DFT results

At the DFT-r2SCAN level, Ti_Hf in the Ti3AlC(001)/m-HfO2(001)/Ti3AlC(001) stack (in m-HfO2, 8.4 Å from the outermost atomic plane of the electrode at interface 2, coordinated by 7 O, 7.5×10¹³ cm⁻²) (remark: one site in one model; not checked against measurements) shows a formation energy at the electrode's Fermi level (against hcp Ti and hcp Hf) of 1.12 eV.
According to DFT-PBEsol, Y substituting for Hf in a Mo(110)/monoclinic HfO2(010)/Mo(110) stack (d = 2.6 Å from the electrode's outermost plane, interface 1, 1 Mo + 5 O coordination, 9.4×10¹³ cm^-2) (remark: one site in one model; not checked against measurements) has a formation energy at the electrode's Fermi level (against hcp Y and hcp Hf) of -0.53 eV.
According to LAK, Cl doping on the O site in an amorphous HfO2 capacitor stack with Ru(0001) electrodes on both sides (in a-HfO2, 8.6 Å from the outermost atomic plane of the electrode at interface 1, coordinated by 3 Hf, 10.5×10¹³ cm⁻²) (remark: one site in one model; includes a wider rearrangement of the stack; not checked against measurements) has a formation energy at the electrode's Fermi level (against Cl2 molecules and O2 molecules) of 1.95 eV.
According to LAK, interstitial H in a stack of amorphous ZrO2 between TiN(001) electrodes with 5.2 more O per nm² (2.7 Å inside the electrode from interface 1, 8.6×10¹³ per cm²) (remark: one site in one model; not checked against measurements) has a formation energy at the electrode's Fermi level (against H2 molecules) of 2.55 eV.